Compound; Symmetry; Theory; Average QTAIM atomic volume of Mg [Å3]; Average QTAIM atomic volume of Pd [Å3]
Mg3Pd; Pnma; r2SCAN; 8.8; 52.9